Zr4Ta4AgAu3 (I4mm, no. 107) by DFT-HSE06 => DOS within ~0.4 eV of E_F 0.657 states/eV per atom, energy of mixing ΔE_mix (reference states: ZrTaAg and ZrTaAu, both in space group P4/nmm) -2.876 meV/atom
BaAgSO (Pmmm, no. 47) by DFT-PBEsol => DOS within ~0.4 eV of E_F 0.428 states/eV per atom, highest phonon frequency at q = 0 for the cell used in the calculation 404.2 1/cm
TiC (I4/mmm) by DFT-HSE06 => DOS within ~0.4 eV of E_F 0.099 states/eV per atom, highest phonon frequency at q = 0 for the cell used in the calculation 626.7 1/cm
Mg3Cu3S4Te2 (P3m1, no. 156), 2 GPa by DFT-r2SCAN => DOS within ~0.4 eV of E_F 0.548 states/eV per atom
MgMnPt2 (Pmmm, no. 47), 3 GPa by LDA (VWN) => DOS within ~0.4 eV of E_F 0.399 states/eV per atom, largest single-site spin moment (m_max) 3.760 μ_B
Ti3Te5Se (P31m, no. 157) by r²SCAN+rVV10 => DOS within ~0.4 eV of E_F 0.439 states/eV per atom, energy of mixing ΔE_mix (reference states: TiTe2 and TiSe2, both in space group P-3m1) 5.635 meV/atom
Ca2Zn2SiGe (C2/m) by DFT-PBEsol => DOS within ~0.4 eV of E_F 0.260 states/eV per atom, Voigt–Reuss–Hill shear modulus 44.31 GPa, Young's modulus (Voigt–Reuss–Hill average) 105.6 GPa, highest phonon frequency at q = 0 for the cell used in the calculation 327.4 1/cm, energy of mixing ΔE_mix (reference states: CaZnSi and CaZnGe, both in space group P63/mmc) 0.049 meV/atom, Poisson's ratio (Voigt–Reuss–Hill average) 0.192
Ba3Lu2O7 (I4/mmm, no. 139), (110) in-plane biaxial strain of +1% by DFT-PBEsol => DOS within ~0.4 eV of E_F 0.898 states/eV per atom, strain energy 1.981 meV/atom, half-trace of the in-plane stress tensor (compression negative) 1.785 GPa